Computed values

Calculations on the band of the skeletal bend at Hf bonded to six O (mixed with the skeletal bend at Hf bonded to Cl and six O; antisymmetric Hf-O stretch of OH bonded to two Hf; one mode per cell) at the reacting site after the step O-H* + O-HfCl3* → (O)2HfCl2* + HCl (earlier: HfCl4 binds at O-H and loses Cl as HCl) on a-HfO2 with 6.7 surface OH sites per nm² (cell area 1.2 nm²) with PBEsol (remark: such values missed their lab check in r2SCAN+rVV10; one small patch, and a learned potential made the glass; the product may have lower forms; less sure, as it couples to atoms that were held) yield a harmonic wavenumber of 390 cm-1.
With PBEsol, we obtain for the band of the Ga-O stretch of OH bonded to Ga (the lower in wavenumber of 2 such; one mode per cell) at the reacting site before the step O-H* + O-AlCl2* → (O)2AlCl* + HCl (earlier: AlCl3 monomer binds at O-H and loses Cl as HCl) on a-InGaZnO4 with 6.9 surface OH sites per nm² (cell area 1.2 nm²) (remark: such values missed their lab check in r2SCAN+rVV10; one small patch, and a learned potential made the glass; other bonds also changed, which the equation doesn't show) a harmonic wavenumber of 599 cm-1.
Calculations on the P_N–Fe_Ga complex in gallium nitride (GaN) (charge -1, Cs symmetry, local vibrational mode: the 2nd highest of 3, in a phonon gap) with PBEsol at r2SCAN's lattice (remark: its lab check passed, but had no case like this) yield a harmonic wavenumber of 444 cm-1.
With RPBE at r2SCAN's lattice, we obtain for C on Al's site next to Si on Al's site in alpha-Al2O3 (R-3c) (charge -1, C1 symmetry, local vibrational mode: the 2nd highest of 5) (remark: its lab check passed, but had no case like this) a harmonic wavenumber of 1044 cm-1.
Calculations on the band of the rock of CH2 bonded to C and two Ru (mixed with the twist of CH2 bonded to C and two Ru; wag of CH2 bonded to C and two Ru; the 2nd highest in wavenumber of 3 such; one mode per cell) at the reacting site after the step Et* → CH2=CH2* + H* (earlier: Et is adsorbed alone) on Ru(0001) with no preadsorbed species (cell area 1.0 nm²) with r2SCAN+rVV10 (remark: such values missed their lab check in r2SCAN+rVV10; the product may have lower forms) yield a harmonic wavenumber of 784 cm-1 and a harmonic wavenumber with D in place of H of 585 cm-1.
With rev-vdW-DF2, we obtain for the band of the C-C stretch of CH bonded to two C and Ru (mixed with the bend of CH bonded to two C and Ru; the higher in wavenumber of 2 such; 4 modes per cell) at the reacting site after the step RuCp2 → C10H9Ru* + H* (RuCp2 dissociates at a C-H bond of a ring) on Ir(111) with fcc-site O at one-quarter-monolayer coverage in a (2×2) arrangement (cell area 1.0 nm²) (remark: such values missed their lab check in r2SCAN+rVV10; the product may have lower forms) a harmonic wavenumber (intensity-weighted mean) of 1341 cm-1.
Calculations on the band of the C-C stretch of CH2 bonded to C and Si (mixed with the rock of CH3 bonded to C; the higher in wavenumber of 2 such; one mode per cell) at the reacting site after the step N-H* + Si(nPr)Cl3 → N-Si(nPr)Cl2* + HCl on β-Si3N4(0001) with 6.0 NH2 and 6.0 NH per nm² (1.5 nm² cell) with r2SCAN+rVV10 (remark: such values missed their lab check in r2SCAN+rVV10; the product may have lower forms) yield a harmonic wavenumber of 1085 cm-1.
With rev-vdW-DF2, we obtain for the band of the Ge-H stretch of GeH bonded to three Ge (one mode per cell) beside the reacting site before the step GeH4(g) → GeH3* + H* (at two bonded surface atoms (bare Ge and bare Ge)) on otherwise H-terminated Ge(110) (cell area 1.4 nm²) a harmonic wavenumber of 1924 cm-1.
With PBEsol at r2SCAN's lattice, we obtain for the O_P defect in gallium phosphide (GaP) (charge +1, C3v symmetry, local vibrational mode: the 2nd highest of 2 found about its light atoms, in a phonon gap) (remark: its lab check passed, but had no case like this) a harmonic wavenumber (64-site cell, one k-point) of 266 cm-1.
With PBEsol, we obtain for the band of the bend of OH bonded to Si (mixed with the Si-O stretch of OH bonded to Si; motion of the slab's own bonds; one mode per cell) at the reacting site before the step B-O-H* + Hf(NMe2)4 → B-O-Hf(NMe2)3* + HNMe2 (earlier: BCl3 binds at O-H and loses Cl as HCl, then H2O replaces the grafted group's Cl with OH, releasing HCl (twice)) on α-cristobalite SiO2(101) with a single-silanol density of 4.9 nm⁻² (cell area 1.6 nm²) (remark: such values missed their lab check in r2SCAN+rVV10) a harmonic wavenumber of 867 cm-1.
With r2SCAN, we obtain for the H_i–Nb_Zr complex in baddeleyite (zirconia) (charge +1, C1 symmetry, local vibrational mode: the 2nd highest of 2, a bend or wag of H across its bond to O) a harmonic wavenumber of 952 cm-1 and a harmonic wavenumber (¹⁸O in place of ¹⁶O at an O 0.98 Å from the defect's H) of 950 cm-1.
Calculations on the band of the symmetric C-H stretch of CH3 bonded to Si (one mode per cell) at the reacting site before the step Cl* + SiMe3* → SiMe3Cl (earlier: SiMe3Cl dissociates at its bond to Cl) on Mo(110) with no preadsorbed species (cell area 1.1 nm²) with rev-vdW-DF2 (remark: such values missed their lab check in r2SCAN+rVV10) yield a harmonic wavenumber of 2912 cm-1.
Calculations on the N_O–F_O complex in zinc oxide (ZnO) (charge +1, Cs symmetry, local vibrational mode: the only one) with RPBE at r2SCAN's lattice (remark: its lab check passed, but had no case like this) yield a harmonic wavenumber of 642 cm-1.
Calculations on the Zr_Y–Si_Y complex in cubic yttrium oxide (charge -1, C1 symmetry, further mode above the host's phonon bands: the only one, largest on an O with 1 Zr, 2 Y and 1 O as neighbours) with r2SCAN yield a harmonic wavenumber of 727 cm-1.
With r2SCAN, we obtain for the N_O–Li_Ga complex in beta-gallium oxide (charge +2, at a 3-fold site of O and a 4-fold site of Ga, C1 symmetry, local vibrational mode: the 3rd highest of 3) (remark: its lab check passed, but had no case like this; may lie within the host's longitudinal optical band) a harmonic wavenumber of 826 cm-1, a harmonic wavenumber (80-site cell, one k-point) of 835 cm-1 and a harmonic wavenumber (⁶Li in place of ⁷Li at the defect's Li) of 838 cm-1.
With r2SCAN, we obtain for the Si_La–Al_La complex in hexagonal lanthanum oxide (P-3m1) (charge -1, C1 symmetry, local vibrational mode: the 4th highest of 7, mainly a stretch of O-Al) (remark: its lab check passed, but had no case like this; the structure may be metastable in r2SCAN) a harmonic wavenumber of 678 cm-1.
Calculations on the band of the antisymmetric Ge-H stretch of GeH3 bonded to Ge (2 modes per cell) at the reacting site after the step Ge2H6(g) → Ge2H5* + H* (at the two atoms of one dimer (bare Si and bare Ge)) on otherwise H-passivated Si(001)-(2×1) surface (cell area 2.4 nm²) with PBEsol (remark: the product may have lower forms) yield a harmonic wavenumber (intensity-weighted mean) of 2088 cm-1.